DFT results

| Compound | Case | Functional | Remark | Intrinsic E_c from the steepest slope of the path (forward) [MV/cm] | Intrinsic coercive field for backward switching, from the steepest slope of the energy path [MV/cm] |
|---|---|---|---|---|---|
| Y,P-codoped polar orthorhombic Hf0.5Zr0.5O2 (Pca2₁) with 3.12% Y and 3.12% P on the cation sites | stress-free, one quasi-random Hf15Zr15YPO64 cell, uniform polarization reversal with the polar and spacer layers swapping roles | r2SCAN+rVV10 | this method missed its lab check; another path to the same state is lower; real films switch at far lower fields | 15.1 | 9.6 |